RPBE//rev-vdW-DF2 gives CH2CHCH2(a) → CH2CHCH(a) + H(a) on CoSi2(110)-Co/Si an intrinsic activation energy of the surface step, from the adsorbed reactant of 0.73 eV.
RPBE//rev-vdW-DF2 predicts that the reaction Hf(CH3NCH2)(N(CH3)2)2(Cp)* → Hf(N(CH3)2)2(Cp)* + CH3NCH2* on Hf/N-terminated HfN(100) (remark: only an estimate, as no saddle converged) has an intrinsic activation energy of the surface step, from the adsorbed reactant of 1.11 eV.
rev-vdW-DF2 predicts that the surface step BHOC(CF3)(CHC(CF3)(O))* → BOC(CF3)(CHC(CF3)(O))* + H* on the Ir(100) surface (remark: this method missed its lab check; the saddle is mainly another motion than the bond's breaking) has an intrinsic activation energy of the surface step, from the adsorbed reactant of 0.13 eV.
RPBE//rev-vdW-DF2 predicts that the splitting of surface-bound Al(CH3)2Cl into adsorbed Al(CH3)2 and one chlorine adatom on the aluminum-terminated (110) face of Al3Ta precovered with 7.2 bromine atoms per square nanometer (slab cell with a surface area of 1.4 nm²) (remark: the surface itself rearranges; the layer rearranges into a lower form than its reference; the layer has a lower arrangement that the search missed; counts from the reactant's rearranged layer; may include a further rebuilding of the surface; the reactant is unbound in this method, so this means little) has an intrinsic activation energy of the surface step, from the adsorbed reactant of 0.54 eV.
optB88-vdW//rev-vdW-DF2 predicts that AlH(N(CH3)2)* → AlH* + N(CH3)2* on the Al-terminated NiAl(100) surface (remark: the same calculation in rev-vdW-DF2 missed its lab check) has an intrinsic activation energy of the surface step, from the adsorbed reactant of 0.70 eV.
RPBE//rev-vdW-DF2 predicts that the reaction Sc(Me-amd)Cp2* → ScCp2* + Me-amd* on Al/Sc-terminated Al3Sc(111) precovered with 2.5 CH3CH(CH2)CH3 per nm² (2.03 nm² cell, Me-amd: N,N'-dimethylacetamidinate) (remark: the barrier may be far too high, as the path may not begin at the reactant's lowest pose; the reactant is unbound in this method, so this means little) has an intrinsic activation energy of the surface step, from the adsorbed reactant of 3.72 eV.
RPBE//rev-vdW-DF2 gives the decomposition CHCHCHCHCHCCHCH* → CHCHCCHCH* + CHCHCH* on CuAl(001) in its η2 phase (Al/Cu-terminated, axes b < c < a) (remark: the surface itself rearranges) an intrinsic activation energy of the surface step, from the adsorbed reactant of 1.09 eV.
r2SCAN+rVV10//rev-vdW-DF2 gives the surface step Ni(CH2CHCH2)* → Ni* + CH2CHCH2* on the Si-terminated (111) facet of NiSi2 at 7.8 Si/nm² precoverage (slab cell with a surface area of 1.15 nm²) (remark: the same calculation in rev-vdW-DF2 missed its lab check on clean surfaces' barriers; the surface itself rearranges; the saddle has no imaginary mode on a rigid slab; DFT didn't follow the whole path) an intrinsic activation energy of the surface step, from the adsorbed reactant of 1.36 eV and a reverse activation barrier from the separately adsorbed products of 1.95 eV.